formula; method; remark; activation energy for migration of the Al–vacancy pair on Cu sites along [-111] [eV]; activation energy for migration of the Al–vacancy pair on Cu sites along [2-57] [eV]
Al diffusion along the Σ13 (431)[-111] symmetric tilt grain boundary in fcc Cu; PBEsol; the same calculation in r2SCAN missed its lab check; 1.35; 1.41